DFT results

Compound & Space group & Case & Method & Remark & Result \\
\hline
a free-standing (110) film of 7 cation layers cut from cubic (Fm-3m) ZrO2 & - & bare, held to its symmetry & r2SCAN+rVV10 & not checked against measurements; keeps its phase only while its symmetry is held; the k-mesh can miss a band edge & Eea relative to the bulk conduction-band edge (mean of both sides) 1.75 eV \\
Ru-Al compound RuAl & Pm-3m & bound O–vacancy pair, with the vacancy on the Ru site,, O adjacent to 2 Al and 3 Ru, including the cost of creating the Ru vacancy, relative to gas-phase O2 and pure ruthenium & r2SCAN & not checked against measurements & heat of solution without zero-point correction -0.15 eV; E_sol (with ZPE) -0.11 eV \\
intermediate in the aqueous cleavage of the Si-C bond of Si(OH)3-CH2SiH3 (a cluster model of SiC or SiCO) by two HF & - & 3 further explicit waters, etchant at 1 mol/L, its parts already together, associative path; at this point: adduct & ωB97M-V/SMD//B3LYP-D4 & - & Wiberg bond order (WBO) of the silicon–carbon bond to the leaving group 0.76; intrinsic atomic orbital partial charge on the central silicon atom 1.81 e; q_IAO(leaving C) -1.11 e; Wiberg bond index (WBI) for the new Si-F bond 0.45 \\
a-In-Ga-Zn-O (In:Ga:Zn = 3:1:2) containing an H_i defect & - & total charge -1, hydroxyl O with neighbours Ga (1.91 Å) and Zn (2.02 Å), 1.69 Å between H and the next O & r2SCAN & a learned potential made the glass; this method's wavenumbers just missed their lab check & O-H stretching mode frequency (harmonic) 3229 cm-1; O–H bond length 0.989 angstrom; net Bader charge of H 0.61 e \\
transition state of the gas-phase ligand exchange Ni(CH2CHCH2)Cp + AlH(CH3)2 → NiHCp + Al(CH2CHCH2)(CH3)2 & - & step 1 of the 2-step path with 2S+1 = 1 & ωB97X-D3(BJ) & spin-contaminated & magnitude of ν_imag 263 cm-1; internuclear distance R(Ni–Al) of the additional bond between the two reactant fragments 2.67 angstrom; MBO of the extra Ni–Al bond between the two reactants 0.22; total Hirshfeld charge of the reactant 1 fragment 0.19 e; magnitude of the net spin population on the first reactant's atoms 0.02 \\
amorphous In-Ga-Zn-O (In:Ga:Zn = 3:1:1) & - & Zn atom (bonded to 4 O; 1.96 Å from the defect) at an O vacancy holding one H (charge +1; as H on metal; the missing O was bonded to 1 In and 3 Zn; nearest metals Zn at 2.0 Å, Zn at 2.1 Å, Zn at 2.4 Å, In at 2.5 Å and In at 3.0 Å) & HSE06 on r2SCAN geometries & such values missed their lab check; a learned potential made the glass & ⁶⁷Zn NMR quadrupolar coupling parameter C_Q 27.7 MHz \\
gas-phase dissociative ionization e⁻ + GaCl2(SMe) → GaCl2 + SMe⁺ + 2 e⁻ & - & - & CCSD(T)//ωB97X-D3(BJ) & not checked against measurements & thermodynamic threshold (T = 0 K) 12.56 eV \\
InGaZnO4 in the amorphous state & - & O atom (bonded to 2 In and 1 Zn at 1.94 to 2.17 Å), no defects, quench #1 & r2SCAN & such values missed their lab check; a learned potential made the glass & electric quadrupole coupling constant C_Q of the O-17 nucleus 4.59 MHz; EFG tensor asymmetry 0.30 \\
gaseous RuMeCl2⁻ & - & triplet, anion of: dichloro(methyl)ruthenium & ωB97M-V//ωB97X-D3(BJ) & the singlet is spin-contaminated, so the true gap is probably about twice this & ΔE_elec(singlet − triplet) 0.36 eV \\
gaseous AlS⁺ & - & triplet, cation of: aluminium monosulfide & PBE0-D3(BJ)//ωB97X-D3(BJ) & the singlet is spin-contaminated, so the true gap is probably about twice this & ΔE_elec(singlet − triplet) 0.11 eV \\
gas-phase reaction BiMe2(OSiMe3) → BiMe2 + OSiMe3 & - & - & PBE0-D3(BJ) & - & Bi-O bond distance to the departing ligand in the reactant complex 2.076 angstrom; summed Wiberg-Mayer bond order to the departing ligand 0.70; relaxed force constant (1/compliance constant) of the scissile bond 254 N/m; net Bader charge on the leaving group in the reactant -0.64 e; vertical electronic dissociation energy (unrelaxed fragments) 333 kJ/mol \\
bond scission in Ta(CH3O)3* to give Ta(CH3O)2* and CH3O* on the N-terminated ε-TaN(10-11) slab & - & - & rev-vdW-DF2 & - & stretched Ta-O bond length in the TS geometry (bond breaking) 3.00 angstrom; imaginary frequency of the transition state (magnitude, rigid slab) 115 cm-1; q_ads(TS), net Bader charge 0.05 e; ZPE correction to Ea,fwd 0.00 eV \\
the gas-phase protolysis SiH2Cl2 + H2O2 → SiH2ClOOH + HCl & - & - & transition-state theory with Eckart tunneling on PW6B95-D3(BJ)//ωB97X-D3(BJ) & the same calculation in ωB97M-V missed its lab check on rates; part of the path wasn't followed, so the barrier may be higher & log10 of the bimolecular rate constant in cm³/(molecule·s) at 100 °C (high-pressure limit) -23.9; log10 of the bimolecular rate constant in cm³/(molecule·s) at 200 °C (high-pressure limit) -21.8; log10 of the bimolecular rate constant in cm³/(molecule·s) at 300 °C (high-pressure limit) -20.4; log10 of the bimolecular rate constant in cm³/(molecule·s) at 400 °C (high-pressure limit) -19.4 \\
an isolated pair of neutral Sb and Hf atoms & - & lowest electronic state found, the interaction energy over the bare nuclei's repulsion & scalar-relativistic r2SCAN & not checked against measurements & screening function χ at an internuclear separation of 0.4 Å 0.0613; screening function χ at an internuclear separation of 0.45 Å 0.0474; screening function χ at an internuclear separation of 0.5 Å 0.0373; screening function χ at an internuclear separation of 0.6 Å 0.0243; screening function χ at an internuclear separation of 0.7 Å 0.0162; screening function χ at an internuclear separation of 0.8 Å 0.0109 \\
ordered Sc0.125Al0.875N & Cm & interstitial phosphorus (P_i), atomically ordered alloy & r2SCAN & the spin is unsure; a lower state may be missing; the guest may have taken a host atom's site & number of unpaired electrons in the +5 charge state 0.0; number of unpaired electrons in the -3 charge state 0.0 \\
4-layer stack of MoSi2N4 in AbBcBbA BcCaCcB AbBcBbA BcCaCcB stacking & - & stacking listed bottom to top, anions in uppercase & r2SCAN+rVV10 & not checked against measurements & absolute Γ-point VBM position (referenced to the vacuum above) -5.301 eV; layer 1 contribution to the VBM (layers counted from the bottom) 10 %; layer 2 contribution to the VBM (layers counted from the bottom) 11 %; layer 3 contribution to the VBM (layers counted from the bottom) 74 %; layer 4 contribution to the VBM (layers counted from the bottom) 5 %; conduction band minimum at K relative to the top vacuum level -3.562 eV \\
amorphous In-Ga-Zn-O (In:Ga:Zn = 2:1:2) & - & In atom (bonded to 6 O at 2.08 to 2.63 Å), no defects, quench #2 & r2SCAN with semicore states & such values missed their lab check, which had only other elements; a learned potential made the glass & QCC C_Q for In-115 -141 MHz \\
hydrogen–scandium neutral-atom pair in isolation & - & Φ = V/VC, with VC the bare-nucleus Coulomb repulsion, lowest electronic state found & scalar-relativistic r2SCAN & not checked against measurements & screening function χ at an internuclear separation of 0.25 Å 0.300; screening function χ at an internuclear separation of 0.3 Å 0.251; screening function χ at an internuclear separation of 0.35 Å 0.208; screening function χ at an internuclear separation of 0.4 Å 0.171; screening function χ at an internuclear separation of 0.45 Å 0.140; screening function χ at an internuclear separation of 0.5 Å 0.116 \\
amorphous In-Ga-Zn-O (In:Ga:Zn = 1:3:6) & - & O atom (bonded to 1 In and 3 Zn; 2.71 Å from the defect) at an O vacancy holding one H (charge +1; as H on metal; the missing O was bonded to 1 Ga and 3 Zn; nearest metals Zn at 1.7 Å, Zn at 1.9 Å, Zn at 2.2 Å, Ga at 2.9 Å and Zn at 2.9 Å) & HSE06 on r2SCAN geometries & such values missed their lab check; a learned potential made the glass & electric quadrupole coupling constant C_Q of the O-17 nucleus 1.55 MHz \\
O vacancy near the Al2O3-on-Si(001) interface after F addition to the defect & - & 0.2 Å into the amorphous Al2O3 from interface 1, the upper (001) face of Si against Al2O3 & HSE06 & one site in one model; this method missed its lab check & a_iso (29Si, atom with the most spin, q = 0) -570.5 MHz \\
clean Cu(111) surface & - & reaction RuCpEt(CO)2 → Ru(C5H5)Et(CO)* + CO* (RuCpEt(CO)2 = dicarbonyl(cyclopentadienyl)(ethyl)ruthenium), surface cell area 0.88 nm² & r2SCAN+rVV10 & - & Bader atomic charge of the Cu atom taking part in the reaction, at the transition state 0.13 e; Bader atomic charge of the Ru atom taking part in the reaction, at the transition state 0.67 e; Bader atomic charge of the C atom taking part in the reaction, at the transition state 0.77 e \\
wurtzite AlN & P63mc & H on N's site, charge -1, 1 unpaired electron, H relaxed off the site, like an interstitial beside a vacancy, no free-carrier scattering, averaged over directions & PBEsol (partly with r2SCAN force constants) + T-matrix and Boltzmann transport & the same calculation in r2SCAN missed its lab check on dopants that give free carriers; the defect's scattering is probably a little low; leaves out scattering by the defect's spin or reorientation; the change in the bonds probably reaches beyond the atoms calculated; rough, as it's largely extrapolated to long waves; from a small supercell, whose images affect the defect strongly & kL (300 K, defect conc. 1e21 cm⁻³) 31.1 W/mK \\
fully H-covered Si(110) (one terminal H per top Si) & - & C atom (in C3H9Si; bonded to 3 H and Si; one of 3 alike) of the adsorbed product of the step Si-H* + SiMe3(NMe2) → Si-SiMe3* + HNMe2, coverage 0.80 × 10¹⁴ cm⁻² & HSE06 ΔSCF on r2SCAN+rVV10 geometries & not checked against measurements; the product may have lower forms & C 1s CLS (reference: C bonded to 3 H and 1 Si in gaseous TMSDMA) -1.02 eV \\
gas-phase dissociative electron attachment e⁻ + LaHEt2 → LaEt2 + H⁻ & - & - & ωB97M-V//ωB97X-D3(BJ) & not checked against measurements & thermodynamic threshold (T = 0 K) 2.35 eV \\
m-HfO2 & - & pair made of niobium at the hafnium position and an oxygen vacancy (Nb_Hf–V_O), O site in a shell of 4 Hf, mean radius 2.20 Å, charge states 0 and -1 with net moments of 1 μB and 2 μB respectively & r2SCAN & such values missed their lab check & E(q = 0, Req of q = -1) − E(q = 0, Req of q = 0) 0.77 eV; Huang–Rhys factor on the q = 0 potential energy surface, starting from the q = -1 structure 15; effective phonon energy ħΩ in charge state 0, along the 0/-1 configuration coordinate 41 meV; E(q = -1, Req of q = 0) − E(q = -1, Req of q = -1) 0.73 eV; Huang–Rhys factor on the q = -1 potential energy surface, starting from the q = 0 structure 15; effective phonon energy ħΩ in charge state -1, along the 0/-1 configuration coordinate 40 meV \\
Ge & Fd-3m & shear displacement of 1/2[1-10] across the (111) slip plane, shuffle plane, n-type with a carrier density of 10×10²⁰ cm⁻³ & HSE06 on r2SCAN geometries & not checked against measurements; the cell has little or no gap & unstable stacking fault energy γ_usf with relaxation only normal to the slip plane 1188 mJ/m² \\
monoclinic Ga2O3 & - & phosphorus at the oxygen position (P_O), charge +2, spin 1/2, on the O site with 3 Ga at a mean 1.91 Å, about C1 symmetry, nucleus: Ga with 5 O at 1.92 to 2.09 Å and 1 P at 2.38 Å, 2.38 Å from the atom with the most spin & r2SCAN on HSE06 geometries & this charge is never the stable one; the isotropic part lacks core polarization; in a test radical the isotropic part was over 25% off the all-electron value & A_iso(⁶⁹Ga) 132 MHz; dipolar hyperfine coupling T(⁶⁹Ga) (A∥ = A_iso + 2T) 13.0 MHz \\
non-crystalline SiO2 with 4.1 surface OH groups per square nanometer & - & reaction O-H* + WF6 → O-WF5* + HF, surface cell area 1.45 nm² & HSE06-D3(BJ)//r2SCAN+rVV10 & r2SCAN+rVV10 missed its lab check on barriers; one patch of a glass that a learned potential made; the slab has a lower form & activation energy from the adsorbed state 0.72 eV; ΔETS (vs. separated reactants) 0.09 eV \\
dissociative electron capture by gaseous MnO3Cl to give MnO2Cl⁻ and atomic oxygen & - & - & PBE0-D3(BJ)//ωB97X-D3(BJ) & not checked against measurements; the double hybrid and the other functionals disagree; a ground state's spin is unsure & thermodynamic threshold (T = 0 K) -0.83 eV \\
β-Si3N4 & P63/m & Si on N's site, charge +2, spin 1/2, on the N site with 3 Si at a mean 1.73 Å, about C1 symmetry, nucleus: N with 3 Si at 1.68 to 1.75 Å, 3.03 Å from the atom with the most spin & PBEsol on HSE06 geometries & - & a_iso(¹⁴N) 14.9 MHz; ¹⁴N anisotropic hyperfine constant b (A∥ = a + 2b) 4.79 MHz; CQ(¹⁴N) -1.56 MHz; ∫(ρ↑ − ρ↓) dV over the atom's Voronoi cell 0.092 electrons \\
adsorbate-free NiO(100) & - & etch step CH3Cl(g) → CH3 (on 1 Ni) + Cl (on 1 Ni) (CH3Cl breaking its C-Cl bond), 1.38 nm² supercell & transition-state theory on RPBE//r2SCAN+rVV10 & not checked against measurements; a structure isn't fully relaxed; its electronic state is in doubt; no Hubbard U & common logarithm of the reaction frequency per free site in s⁻¹ at 25 °C, gas supplied at 1 Torr -23.2; common logarithm of the reaction frequency per free site in s⁻¹ at 250 °C, gas supplied at 1 Torr -11.6; common logarithm of the reaction frequency per free site in s⁻¹ at 600 °C, gas supplied at 1 Torr -5.1 \\
bare NiAl (110) substrate & - & surface Al atom (bonded to 6 Ni and 3 Al, and to O of the adsorbate; 0.2 Å above the adsorbate-free surface's top heavy atom) beside intact adsorbed Ti(OMe)4, coverage 1.08 × 10¹⁴ cm⁻² & RPBE ΔSCF on r2SCAN+rVV10 geometries & its lab check passed, but had no case like this; its calibration, in a metal, may not carry over & Al 2p3/2 core-level binding energy relative to EF (calibrated against one experimental peak) 72.81 eV \\